DFT results

## Hf₄C₃N (Pm3̄m)
DFT (LDA) results
transverse speed of sound in a polycrystal: 3.966 km/s
elastic Debye temperature: 572.8 K

## Pb₇S₅Te₂ (P1̄)
DFT-PBEsol results
lattice constant a: 4.287 Å
lattice constant b: 7.414 Å
lattice constant c: 12.83 Å

## β-Sn₃N₄
DFT-PBE results
energy of formation: 0.33 eV/atom

## hafnium tungsten nitride (HfWN₂) (P6̄m2), (112̄0) face, 5.9 Å thick
DFT-PBE results
work function: 4.12 eV

## InAlGa2O6 (R3)
DFT-PBE results
energy of mixing from InGa3O6 and InAl3O6 in the R3 structure: 1.121 meV/atom

## hexagonal La2O3 (P-3m1), (001) surface, 12.1 Å film
vdW-DF-cx results
remark: doubtful: it includes the strain energy of another functional's geometry
surface energy: 1.00 J/m2

## zirconium molybdenum nitride (ZrMoN₂) (P6̄m2), (112̄0) face, 8.8 Å thick
DFT-PBEsol results
density of states within about 0.2 eV of the Fermi level: 0.498 states/eV per atom

## AlGa₃InPAs₄ (Cm)
PET-OMat-S (machine-learned potential) results
shear modulus (Hill average): 35.91 GPa
Young's modulus (Hill average): 89.94 GPa
highest zone-centre vibration of the computed cell: 380.8 cm⁻¹
energy of mixing from Ga4AlPAs4 and In4AlPAs4 in the Imm2 structure: 8.413 meV/atom
Poisson's ratio (Hill average): 0.252
Vickers hardness (empirical estimate): 5.423 GPa

## SiC (Imm2), neutral vacant C site (Va_C) (site 2 of 3), calculated in a cell of 30 atoms
GFN1-xTB (tight binding) results
calculated gap between filled and empty levels: 0.070 eV

## BiSbTe3 (R3m), sheet, 2 layers
PBE+D3(BJ) results
remark: doubtful
ionization energy: 4.76 eV

## TaGeSi (P3₂12), (0001) face, 4.4 Å thick
DFT-PBEsol results
mean distance to the nearest neighbour: 2.547 Å
distance between the film's outermost nuclei: 2.787 Å
shortest distance between two atoms: 2.495 Å

## Pb₂SeTe (P1̄), (001) face, 7.3 Å thick
DFT (LDA) results
remark: doubtful: it includes the strain energy of another functional's geometry
surface energy: 0.58 J/m2